With GGA-PBE, we obtain for Mg3VAl9Si5 (P-62m) a largest local magnetic moment (spin contribution) of 0.000 Bohr magnetons. With HSE, we obtain for CoNi2Si4Ti2 (P-3m1) a B_0 of 169 GPa.